Calculated properties

ordered ZnS$_{0.5}$Se$_{0.5}$ (space group P3m1), neutral S vacancy defect (site 1 of 2), relative to the pure elements, supercell of 32 atoms; r2SCAN+rVV10; E$_{form}$: 4.28 eV
CsAlBr$_{4}$ (space group Pnma), neutral native Br interstitial, relative to the pure elements, supercell of 24 atoms; PBE+D4 (remark: doubtful: it includes the strain energy of another functional's geometry); E$_{form}$: 0.33 eV
TiNbCN (space group P4/mmm), neutral Ti-on-Nb antisite, 32-atom cell, from the pure elements; DFT (PBEsol); E$_{form}$: -0.99 eV
AlNbCo$_{6}$ (space group P4/mmm), neutral Al vacancy defect, relative to the pure elements, supercell of 32 atoms; r2SCAN meta-GGA (remark: doubtful: it includes the strain energy of another functional's geometry); E$_{form}$: 1.82 eV